{"formula": "second transition state (TS2) on the pathway in which H₂PO₄⁻ attacks In(OH)₂(H₂O)-OIn(OH)₂(H₂O) (a cluster representing In₂O₃) in water and breaks its In–O bond", "case": "3 further explicit waters, etchant at 1 mol/L, a path on which the metal first binds the new group; at this point: In-O breaks", "xc": "B3LYP-D4/C-PCM", "length of the In–O bond to the leaving group [Å]": 2.970, "magnitude of the imaginary vibrational frequency [cm⁻¹]": 96}